Computed values

Crystal & System & Functional & Remark & Calculated average energy of the spin-majority C p gap state, referenced to the valence-band maximum [eV] & Calculated bottom of the majority-spin C p level in the gap above the valence band edge [eV] & Calculated maximum energy of the majority-spin C p-derived gap states above the VBM [eV] & Occupation of the in-gap majority-spin C p state [%] & on-site C contribution to the majority-channel C p state in the forbidden gap [%] \\
\hline
AlN (space group P6_3mc) doped with 6.7×10²⁰ cm⁻³ of C replacing 1.39% of the Al atoms & periodic array of neutral dopants, at the undoped r2SCAN lattice, site symmetry m, no spin-orbit coupling & TASK on r2SCAN geometries & not checked against measurements; another form is close in energy, and other methods may prefer it & 2.99 & 2.98 & 3.00 & 100 & 52 \\